We ran r2SCAN meta-GGA on TiTa5Pt2 in No. 115 and found that its theoretical band gap is 0.00 eV.
When SnGe3C2 in P3m1 (-1.6% biaxial strain in the (0001) plane) is calculated with DFT (PBEsol), the lowest optical phonon frequency at Γ (imaginary shown as negative) is 65.15 cm^-1.
We ran DFT (PBEsol) on MnAu4 in No. 12 (remark: not the ground state) and found that its V/N is 16.5 Å3/atom.
We ran r2SCAN meta-GGA on HfZrMn4 in No. 216 (+1% axial strain in the [110] direction) (remark: doubtful) and found that its V/N is 14.5 Å3/atom.
We ran SevenNet-0 (machine-learned potential) on Ce2AuZnSi2 in No. 187 (remark: without LO-TO splitting) and found that its ω_max(Γ) is 316 cm^-1.
We ran r2SCAN+D3(BJ)-ATM on Hf3C2N in No. 164 and found that its theoretical band gap is 0.00 eV.
We ran optB88-vdW on Sr2IrNi in No. 160 (remark: doubtful: it includes the strain energy of another functional's geometry) and found that its ΔHf is -0.22 eV/atom.
When Nb10SnPb in No. 12 (-2.25% axial strain in the [100] direction) is calculated with BEEF-vdW, the V/N is 18.8 Å3/atom.